| compound | system | method | shortest Si bond length at the most stable site at the domain wall [Å] | QB(Si), lowest-energy site at the wall [e] | shortest bond length of Si in the energetically favored domain [Å] | Bader charge of Si in its preferred domain [e] |
|---|---|---|---|---|---|---|
| Si impurity replacing Hf at the 180° DW on (010) in the polar o-phase (Pca2_1) of Hf₀.₅Zr₀.₅O₂ | with the tetragonal pattern kept and the polar layers in register, cations ordered in planes that alternate along c, at -1% biaxial strain across the polar axis, charge 0, defect at (0, 0, 0) of the non-polar parent's cell, one defect per 53 Å² of wall | r²SCAN+rVV10 | 1.67 | 3.30 | 1.68 | 3.28 |